Calculated properties

At the r2SCAN level, the (100) surface plane of B1 InAs (InAs-terminated, with InAs beneath) shows a work function Φ of 4.70 eV. Measurements on InAs (zincblende, F-43m) find a work function of 4.55 eV. According to HSE06, antimony-site tellurium in hexagonal Sr<sub>3</sub>SbBO<sub>3</sub> (P6<sub>3</sub>/mmc) has an ε(+1/0) − E<sub>v</sub> of 2.74 eV and a donor ionization energy (+1/0) of 0.19 eV.